Al2NbTi3N2 in P3m1, #156, substitutional manganese on the titanium site (MnTi) (site 1 of 3), 1-in-12 replacement
functional: hybrid DFT (HSE06)
remark: doubtful
cell spin magnetic moment: 3.199 μB

Y4InSe3 in I4/mmm, (100) surface, 14.5 Å film
functional: PET-OMat-S (machine-learned potential)
surface energy: 0.5 J/m^2